At the RPBE level, the fcc Cu Σ9 (221)[1-10] symmetric tilt GB (pulled along its normal at 0 K with the lateral lattice held, 40-site bicrystal 2.5 Å across at its narrowest with boundaries 12 Å apart, 450 eV cutoff, strain counted from the clean bicrystal's length, tension positive) shows a σn at ε = 0% of -0.1 GPa, a σn at ε = 3% of 4.2 GPa, a σn at ε = 6% of 7.3 GPa and a σn at ε = 9% of 9.9 GPa.
At the GGA-PBEsol level, Cd replacing Al at the Σ7 (321)[-111] symmetrical tilt grain boundary in face-centred cubic Al (one Cd atom per 0.30 nm² of boundary, pulled along its normal at 0 K with the lateral lattice held, 52-site bicrystal 4.9 Å across at its narrowest with boundaries 14 Å apart, strain counted from the clean bicrystal's length, tension positive) (remark: not fully relaxed) shows a σn at ε = 16.5% of 5.3 GPa and a σn at ε = 24% of 5.3 GPa.
According to r²SCAN, interstitial B at the Σ9 (221)[1-10] symmetric tilt grain boundary in CsCl-type NiAl (one B atom per 0.25 nm² of boundary, pulled along its normal at 0 K with the lateral lattice held, 56-site bicrystal 4.0 Å across at its narrowest with boundaries 14 Å apart, strain counted from the clean bicrystal's length, tension positive) (remark: a lower structure of the boundary may exist; not fully relaxed; a rearranged structure's, as it has already given way in part) has a σn at ε = 27% of 12.7 GPa and a σn at ε = 30% of 11.5 GPa.
At the r²SCAN level, interstitial P at the Σ3 (111)[1-10] symmetric tilt grain boundary in bcc W (one P atom per 0.17 nm² of boundary, pulled along its normal at 0 K with the lateral lattice held, 30-site bicrystal 4.5 Å across at its narrowest with boundaries 14 Å apart, strain counted from the clean bicrystal's length, tension positive) (remark: a rearranged structure's, as it has already given way in part) shows a σn at ε = 18% of 24.8 GPa, a σn at ε = 21% of 29.4 GPa and a σn at ε = 24% of 30.7 GPa.
At the RPBE level, an ideal, defect-free CsCl-type RhAl lattice (pulled normal to (111) at 0 K with the lateral lattice held and no shear, in its smallest cell, which allows no slip, tension positive) shows a σn at ε = 0% of 0.0 GPa, a σn at ε = 3% of 8.4 GPa, a σn at ε = 6% of 14.4 GPa, a σn at ε = 9% of 18.5 GPa, a σn at ε = 12% of 21.4 GPa and a σn at ε = 15% of 23.1 GPa.